{"formula": "the gas-phase protolysis AlCl3 + CH3SH → Al(CH3S)Cl2 + HCl", "xc": "collision-limit rate theory on ωB97M-V//ωB97X-D3(BJ)", "remark": "this method missed its lab check on rates; no saddle was found, and the real rate may be far lower", "common logarithm of an upper bound on the high-pressure-limit reaction probability per collision at 100 °C": -6.9, "common logarithm of an upper bound on the high-pressure-limit reaction probability per collision at 200 °C": -5.5, "common logarithm of an upper bound on the high-pressure-limit reaction probability per collision at 300 °C": -4.7, "common logarithm of an upper bound on the high-pressure-limit reaction probability per collision at 400 °C": -4.1}